Simulation summary

1. gaseous BBr(SH), name: bromo(sulfanyl)boron: ωB97M-V//ωB97X-D3(BJ) (remark: not checked against measurements) ionization energy (adiabatic) 6.99 eV
2. electron-impact ion-pair formation from gas-phase CHClBr2 giving CClBr2⁺ and H⁻: CCSD(T)//ωB97X-D3(BJ) (remark: not checked against measurements) thermochemical threshold at 0 K 11.15 eV
3. ligand dissociation on Al/Rh-terminated RhAl(110) (*Rh(cyclo[CCHCHCHCH])(C2H4)2 → *Rh(C2H4)2 + *cyclo[CCHCHCHCH]): rev-vdW-DF2 r(Rh···C) of the scissile bond in the transition structure 2.33 Å, magnitude of the imaginary vibrational wavenumber at the saddle point, slab kept rigid 86 1/cm, net Bader charge on the adsorbate in the activated complex -1.19 e, ΔZPE‡ (forward) 0.01 eV
4. interstitial H near the interface of SiO2 on Si0.75Ge0.25(110) strained to Si, d = 8.5 Å from interface 2 into Si0.75Ge0.25, q = +1: 2 Si neighbours, q = -1: 1 Si neighbours: hybrid DFT (HSE06) (remark: one site in one model; a metastable level; this method missed its lab check) 0/-1 CTL referenced to the VBM of amorphous SiO2 4.08 eV, (0/-1) charge transition level below the CBM of amorphous SiO2 3.39 eV
5. monoclinic ZrO2(-111) with a bridging hydroxyl coverage of 4.5 OH/nm², reaction O-H* + O-Hf(NEtMe)3* → (O)2Hf(NEtMe)2* + HNEtMe (later ligand exchange; following O-H* + Hf(NEtMe)4 → O-Hf(NEtMe)3* + HNEtMe; the grafted Hf is bonded to two O of the surface), surface cell area 1.33 nm²: r2SCAN+rVV10 zero-point vibrational energy correction to the barrier height -0.14 eV
6. scandium trialuminide (Pm-3m, #221), complex stacking fault on (111), 1/6[11-2] translation across the fault plane: RPBE on r2SCAN geometries (remark: the same calculation in r2SCAN missed its lab check) planar fault energy 453 mJ/m²
7. clean (100) face of silicon with p(2×2)-ordered buckled dimers, band of the umbrella of CH3 bonded to N (4 modes per cell) at the reacting site after the step Hf(NEtMe)4 → Hf(NEtMe)3* + NEtMe*, 1.2 nm² supercell: DFT-PBEsol (remark: not checked against measurements; the product may have lower forms; rough, from few k-points) sum of the two in-plane components of the infrared intensity per cell 99 km/mol
8. Pt2YSi (Pnma, #62), r²SCAN geometry, cell setting with c < b < a: hybrid DFT (HSE06) average Fermi velocity 4.59 ×10⁵ m/s